Computed values

[r2SCAN+rVV10] monoclinic Cd₂Br₃F (space group #12): hole mass along the b-axis = 0.47 mₑ, effective hole mass m_h along the reciprocal axis a* = 9.2 mₑ, hole mass parallel to the c-axis = 37 mₑ
[r2SCAN+rVV10] monoclinic Ba₃S₄Br₂ (space group #15): valence-band hole effective mass at an angle of 25° to the reciprocal axis c* = 1.2 mₑ, [101̄] hole mass = 2.6 mₑ, hole mass along the b-axis = 8.5 mₑ
[r2SCAN] monoclinic Na₂ReF₇ (space group #15): hole mass along the b-axis = 14 mₑ
[r2SCAN+rVV10] rhombohedral RbSrBr₃ (space group #148): basal-plane hole effective mass = 8.3 mₑ, hole mass parallel to the c-axis = 6.3 mₑ
[r2SCAN] monoclinic CaGaTaO₅ (space group #15): hole effective mass at 5° from [101] = 1.8 mₑ, hole effective mass at 11° from [101̄] = 3.4 mₑ, hole mass along the b-axis = 6.8 mₑ
[r2SCAN] triclinic Ti₂ON₂ (space group #1): hole effective mass at 10° from [011] = 0.75 mₑ, hole effective mass at 15° from [101] = 2.1 mₑ, hole effective mass at 11° from [110] = 3.9 mₑ
[r2SCAN+rVV10] monoclinic NdSBr (space group #14): hole mass parallel to the c-axis = 0.39 mₑ, hole mass along the b-axis = 5.1 mₑ, effective hole mass m_h along the reciprocal axis a* = 41 mₑ
[r2SCAN] trigonal LiAc(SO₄)₂ (space group #164): basal-plane hole effective mass = 1.4 mₑ
[r2SCAN+U] orthorhombic ZnCrVO₄ (space group #74): hole mass parallel to the c-axis = 1.6 mₑ, hole effective mass along the a axis = 4.7 mₑ, hole mass along the b-axis = 5.5 mₑ
[r2SCAN+rVV10] triclinic C₁₀H₇ClN₄ (space group #2): hole effective mass at 6° from [111] = 3.2 mₑ, hole effective mass at 9° from [011̄] = 5.7 mₑ, hole effective mass at 19° from the a* axis = 9.9 mₑ
[r2SCAN+U] Li2UCl6 (space group P-31m): basal-plane hole effective mass = 7.4 mₑ, hole mass parallel to the c-axis = 6.3 mₑ
[r2SCAN] Fe7Se8 (space group P3121): basal-plane hole effective mass = 3.3 mₑ, hole mass parallel to the c-axis = 1.6 mₑ